DFT results

Al2O3 (P61) by DFT-r2SCAN → G-modulus 48 GPa, Young's modulus E 121 GPa [experimental value: Al2O3 (corundum, R-3c): shear modulus = 163.2 GPa (298 K, isotropic average); Al2O3 (α, R-3c): Young's modulus = 380 GPa]
Al8Ga6ZnIrSc16 (Fm-3m, no. 225) by DFT-PBEsol → G-modulus 40 GPa, Young's modulus E 103 GPa
HgCd4Te5 (R3m) by r2SCAN+rVV10 → G-modulus 14 GPa, Young's modulus E 37 GPa
Er8Mn7O24 (P-1) by r2SCAN+U → G-modulus 79 GPa, Young's modulus E 207 GPa
PdCoP (Pnma, no. 62) by DFT-r2SCAN → G-modulus 78 GPa, Young's modulus E 208 GPa
Ac8Ru4O19 (P-4) by DFT-PBEsol → G-modulus 50 GPa, Young's modulus E 131 GPa
Zr4Ru (I4/m) by DFT-r2SCAN → G-modulus 49 GPa, Young's modulus E 127 GPa
LaBN2 (P-1) by r2SCAN+rVV10 → G-modulus 63 GPa, Young's modulus E 163 GPa